ZnInGaO4 (IGZO) (space group R3m), Hf replacing Ga (Hf_Ga), ordered model, q = +1, n_def = 1×10²⁰ cm⁻³, T = 300 K, BTE-RTA without phonon-carrier scattering
functional: HSE06 (partly with r2SCAN force constants) + T-matrix and Boltzmann transport
remark: the same calculation in r2SCAN missed its lab check on dopants that give free carriers; the defect's scattering is probably a little low; the real, disordered material conducts heat much less well
phonon MFP Λ at κ_cum/κL = 50%: 180 nm